compound & symmetry & system & theory & result \\
\hline
TiSi2-type RuAl₂ & - & - & DFT (r2SCAN) & square root of the per-axis mean-square displacement (MSD) of Ru at 298 K 0.054 angstrom; square root of the per-axis mean-square displacement (MSD) of Al at 298 K 0.069 angstrom \\
Co3 In1 S2 Sn1 & No. 166 & - & HSE06 with spin–orbit coupling & electrical conductivity per relaxation time σ/τ of the undoped material at 600 K 0.041 ×10¹⁸ per Ω m s; electrical conductivity per relaxation time σ/τ of the undoped material at 900 K 0.57 ×10¹⁸ per Ω m s \\
Al2 Ba1 Se4 & No. 66 & - & r²SCAN+rVV10 and r²SCAN & electron polaron coupling constant α 1.53; stabilisation energy of the electron polaron 40 meV; e⁻ polaron eff. mass 0.71 m_0; mean energy of the longitudinal polar phonons 25 meV \\
cotunnite HfO₂ & - & electron transport & r²SCAN with spin–orbit coupling & Seebeck coefficient at 600 K and a carrier concentration of 1e+18 cm⁻³ -580 μV/K; Seebeck coefficient at 600 K and a carrier concentration of 1e+19 cm⁻³ -382 μV/K; Seebeck coefficient at 600 K and a carrier concentration of 1e+20 cm⁻³ -192 μV/K; Seebeck coefficient at 600 K and a carrier concentration of 1e+21 cm⁻³ -54 μV/K \\
pyroxene-type FeGeO₃ & - & at T = 300 K & r²SCAN+U & intragrain lattice thermal conductivity along a for a grain size of 100 nm 4.3 W m⁻¹ K⁻¹; intragrain lattice thermal conductivity along b for a grain size of 100 nm 3.7 W m⁻¹ K⁻¹; intragranular κ_lat along the c axis (grain size 100 nm) 5.9 W m⁻¹ K⁻¹ \\
SrZn2P2 & P-3m1 & - & DFT (r2SCAN) & percentage change in lattice constant a for a volume change of 1% 0.33; percent change in lattice parameter c per 1% change in volume 0.35 \\
Mg1 O10 P2 Ti2 & No. 14 & p-type carriers & HSE06 with spin–orbit coupling & Seebeck coefficient at room temperature and a carrier concentration of 1e+18 cm⁻³ 723 μV/K; Seebeck coefficient at room temperature and a carrier concentration of 1e+19 cm⁻³ 525 μV/K; Seebeck coefficient at room temperature and a carrier concentration of 1e+20 cm⁻³ 330 μV/K; Seebeck coefficient at room temperature and a carrier concentration of 1e+21 cm⁻³ 150 μV/K \\
SrAl2 & Imma & - & DFT (r2SCAN) & (1/ρ)(dρ/dT) at room temperature 0.38 % per K; electrical resistivity at 77 K 3.5 micro-ohm cm; resistivity of a 8 nm nanowire along the most favorable of the three axes at room temperature 41 micro-ohm cm; current-weighted electron mean free path at room temperature 22 nm; Drude relaxation time at room temperature 31 fs; electronic thermal conductivity κ_e at room temperature estimated using the Wiedemann-Franz law 27 W m⁻¹ K⁻¹ \\
La1 Ni1 P1 & No. 194 & - & DFT (r2SCAN) & percentage change in lattice constant a for a volume change of 1% 0.27; percent change in lattice parameter c per 1% change in volume 0.45 \\
Br1 Ca2 Cl1 F2 & No. 99 & at T = 600 K & r²SCAN+rVV10 & frequency at which the normalised accumulated lattice thermal conductivity reaches 50% 74 cm^-1; frequency at which the normalised accumulated lattice thermal conductivity reaches 90% 251 cm^-1 \\
Mo3 S4 & No. 148 & - & DFT (r2SCAN) & ΔH_f -0.8 eV/atom \\
Sr2Cu3O5 & Cmmm & at 600 K & DFT (r2SCAN) & median v_g of heat-carrying phonons along the direction of lowest κ 2.0 km s⁻¹; median heat-carrier lifetime in the least thermally conductive direction 2.5 ps \\
In1 S4 Sc6 & No. 63 & - & DFT (r2SCAN) & resistivity ρ at 300 K 96 micro-ohm cm \\
Cu2MgSnSe4 & P-42m & - & DFT (r2SCAN) & average vibrational frequency of the copper atoms 113 cm^-1; average vibrational frequency of the magnesium atoms 248 cm^-1; average vibrational frequency of the tin atoms 135 cm^-1; average vibrational frequency of the selenium atoms 148 cm^-1 \\
Hf1 O6 Sb1 Y1 & No. 163 & at T = 600 K & DFT (r2SCAN) & κ_L 4.2 W m⁻¹ K⁻¹; κ_L (isotopically pure) 4.2 W m⁻¹ K⁻¹; phonon thermal conductivity κ_ph in grains of size 100 nm 3.1 W m⁻¹ K⁻¹; phononic thermal diffusivity 1.4 mm²/s; volumetric specific heat at constant volume 2.90 MJ/(m³ K); heat-capacity-weighted anharmonic phonon linewidth as a percentage of frequency 2.7 \\
Be1 O1 & No. 176 & at T = 300 K & DFT (r2SCAN) & frequency at which the normalised accumulated lattice thermal conductivity reaches 50% 152 cm^-1; frequency at which the normalised accumulated lattice thermal conductivity reaches 90% 346 cm^-1 \\